Calculated properties

Within BEEF-vdW on rev-vdW-DF2 geometries, an ordered monolayer of the carboxylic acid C9H18O2 (R-COOH → RCOO* + ½ H2, R = octyl) on bare (111)-oriented iridium surface (1-molecule cell, 5.24 molecules/nm²) (remark: this kind of calculation missed its lab check; such changes were mostly too negative) is found to have a change in work function on coating of -2.10 eV.

An ordered monolayer of the amine C18H39N (R-NH2 → RNH2*, R = octadecyl) on bare CoSi2(111), ending in a Si-Co-Si trilayer (2-molecule cell, 4.1 molecules/nm²) was studied in BEEF-vdW on rev-vdW-DF2 geometries (remark: this kind of calculation missed its lab check; such changes were mostly too negative; not every molecule is bonded to the surface), where its change in work function on coating equals -2.41 eV.

An ordered monolayer of the phosphonic acid C4H11O3P (R-PO(OH)2 → RPO3H* + H*, R = butyl, H* on a surface anion) on adsorbate-free GaN(10-10) (1-molecule cell, 3.04 molecules/nm²) was studied in r2SCAN+rVV10 on rev-vdW-DF2 geometries (remark: this kind of calculation missed its lab check; such changes were mostly too negative; protons moved, so the layer isn't quite the equation's product), where its change in work function on coating (the step in the vacuum level, with no band bending) equals 0.57 eV.

Within optB88-vdW on rev-vdW-DF2 geometries, an ordered monolayer of the carboxylic acid C13H23F3O2 (R-COOH → RCOO* + H*, R = 12,12,12-trifluorododecyl, H* on a surface anion) on bare rutile SnO2(110) (3.11 molecules per nm², 2 per cell) (remark: this kind of calculation missed its lab check; sensitive to the slab's thickness; such changes were mostly too negative) is found to have a change in work function on coating (the step in the vacuum level, with no band bending) of -0.98 eV.

Within r2SCAN+rVV10 on rev-vdW-DF2 geometries, an ordered monolayer of the phosphonic acid C8H19O3P (R-PO(OH)2 → RPO3H* + H*, R = octyl, H* on a surface anion) on bare β-Ga2O3(010) (4.37 molecules per nm², 3 per cell) (remark: this kind of calculation missed its lab check; such changes were mostly too negative; protons moved, so the layer isn't quite the equation's product) is found to have a change in work function on coating (the step in the vacuum level, with no band bending) of -1.10 eV.

Within BEEF-vdW on rev-vdW-DF2 geometries, an ordered monolayer of the aminosilane C16H37NSi (O-H* + R-SiMe2(NMe2) → O-SiMe2R* + HNMe2, R = dodecyl) on Si(111), with one OH on each top Si atom (2-molecule cell, 2.23 molecules/nm²) (remark: this kind of calculation missed its lab check; such changes were mostly too negative) is found to have a change in work function on coating (the step in the vacuum level, with no band bending) of -0.23 eV.

Within optB88-vdW on rev-vdW-DF2 geometries, an ordered monolayer of the amine C6H7N (R-NH2 → RNH2*, R = phenyl) on bare (111)-oriented aluminum surface (1-molecule cell, 3.63 molecules/nm²) (remark: this kind of calculation missed its lab check; such changes were mostly too negative; noisy by about 0.05 eV; a thicker slab binds a little more weakly) is found to have a change in work function on coating of -1.77 eV.

An ordered monolayer of the carboxylic acid C19H38O2 (R-COOH → RCOO* + H*, R = octadecyl, H* on a surface anion) on bare w-ZnO(10-10) (1-molecule cell, 2.98 molecules/nm²) was studied in rev-vdW-DF2 (remark: this kind of calculation missed its lab check; such changes were mostly too negative), where its change in work function on coating (the step in the vacuum level, with no band bending) equals -0.77 eV.

An ordered monolayer of the thiol C2H6S (R-SH → RS* + ½ H2, R = ethyl) on adsorbate-free RuAl(110) (2-molecule cell, 3.19 molecules/nm²) was studied in r2SCAN+rVV10 on rev-vdW-DF2 geometries (remark: this kind of calculation missed its lab check; r2SCAN+rVV10's magnetism here may be an artefact; such changes were mostly too negative), where its change in work function on coating equals -1.09 eV.

Within optB88-vdW on rev-vdW-DF2 geometries, an ordered monolayer of the amine C12H27N (R-NH2 → RNH2*, R = dodecyl) on bare (110)-oriented tantalum surface (1-molecule cell, 4.35 molecules/nm²) (remark: this kind of calculation missed its lab check; such changes were mostly too negative; noisy by about 0.05 eV) is found to have a change in work function on coating of -2.83 eV.

Within r2SCAN+rVV10 on rev-vdW-DF2 geometries, an ordered monolayer of the thiol C6H5F9S (R-SH → RS* + ½ H2, R = 1H,1H,2H,2H-perfluorohexyl) on bare (111)-oriented platinum surface (1-molecule cell, 2.5 molecules/nm²) (remark: this kind of calculation missed its lab check; such changes were mostly too negative) is found to have a change in work function on coating of -0.72 eV.

An ordered monolayer of the thiol C7H8S (R-SH → RS* + H*, R = benzyl, H* on a surface anion) on pristine m-WO3(001) (2-molecule cell, 3.69 molecules/nm²) was studied in BEEF-vdW on rev-vdW-DF2 geometries (remark: this kind of calculation missed its lab check; such changes were mostly too negative; protons moved, so the layer isn't quite the equation's product), where its change in work function on coating (the step in the vacuum level, with no band bending) equals -1.98 eV.

An ordered monolayer of the amine C8H19N (R-NH2 → RNH2*, R = octyl) on bare (111)-oriented nickel surface (2-molecule cell, 5.5 molecules/nm²) was studied in r2SCAN+rVV10 on rev-vdW-DF2 geometries (remark: this kind of calculation missed its lab check; such changes were mostly too negative; not every molecule is bonded to the surface), where its change in work function on coating equals -2.12 eV.

An ordered monolayer of the thiol C6H6S (R-SH → RS* + H*, R = phenyl, H* on a surface anion) on adsorbate-free MgO(100) (2-molecule cell, 3.25 molecules/nm²) was studied in r2SCAN+rVV10 on rev-vdW-DF2 geometries (remark: this kind of calculation missed its lab check; such changes were mostly too negative; protons moved, so the layer isn't quite the equation's product), where its change in work function on coating (the step in the vacuum level, with no band bending) equals 0.58 eV.

Within rev-vdW-DF2, an ordered monolayer of the carboxylic acid C5H10O2 (R-COOH → RCOO* + ½ H2, R = butyl) on bare tetragonal W2N(001), of the β-Mo2N type (3.64 molecules per nm², 2 per cell) (remark: this kind of calculation missed its lab check; such changes were mostly too negative) is found to have a change in work function on coating of -1.45 eV.

Within BEEF-vdW on rev-vdW-DF2 geometries, an ordered monolayer of the phosphonic acid C11H25O4P (R-PO(OH)2 → RPO3H* + ½ H2, R = 11-hydroxyundecyl) on adsorbate-free NiAl(110) (1-molecule cell, 4.33 molecules/nm²) (remark: this kind of calculation missed its lab check; such changes were mostly too negative) is found to have a change in work function on coating of -1.76 eV.